DFT results

According to PBEsol, Fe8Ag (I4/mmm) has a magnetic moment of 2.19 μB/atom. According to HSE06, MgCu5S5Se (P3m1) has a calculated energy gap of 0.00 eV. At the rev-vdW-DF2 level, MnTe3 (P21/m) shows a volume per atom of 25.9 Å^3/atom. According to PBEsol, Al5As3Se3 (Pmm2) has an E_form of -0.59 eV per atom. At the GW (G0W0@HSE06) level, Rb2GeSe2O8 (R-3m) shows a calculated energy gap of 5.60 eV. At the PET-MAD-S 1.6 (machine-learned potential) level, Cu3Ni3Sn2 (Pm) shows a volume per atom of 13.2 Å^3/atom. At the MACE-MPA-0 (machine-learned potential) level, Co4AgAl5 (P4/mmm) shows a K0 of 162 GPa. According to r²SCAN+D3(BJ), Se2I (C2/m) has an E_form of -0.08 eV per atom. At the LDA level, CaMgAg3AuIn2 (Cm) shows a D(E) averaged from about 0.4 eV below to about 0.4 eV above EF of 0.320 states/eV per atom. According to MS1, In5N2Sb3 (Imm2) (uniaxial strain ε = -0.8% along [010]) has a D(E) averaged from about 0.2 eV below to about 0.2 eV above EF of 0.236 states/eV per atom. According to PBEsol, CsYbF3 (Pm-3m) (remark: 4f levels left out) has a median optical transition energy of 13.68 eV. According to PBEsol, KO (P63/mmc) has an electron effective mass m* of 1.00 m₀. At the GAM level, Rh5Cu3 (Cmmm) shows a D(E) averaged from about 0.2 eV below to about 0.2 eV above EF of 1.478 states/eV per atom. According to HSE06, NaCu2VS4 (P-42m) has a density ρ of 2.693 g/cm3, a mean nearest-neighbor separation of 2.281 Å, a unit-cell parameter a of 5.439 Å, a c of 6.861 Å and an avg. NN distance at the S site (3 neighbors) of 2.259 Å. According to N12, NaZn2AlSe4 (Aem2) has an E_form of -0.71 eV per atom. At the HSE06 level, Pb4Nb2O9 (P63/m) (on the lattice of Ba4Nb2O9) shows a mean nearest-neighbor separation of 2.137 Å and a mean first-shell distance ⟨R⟩ for the Pb site of 2.806 Å.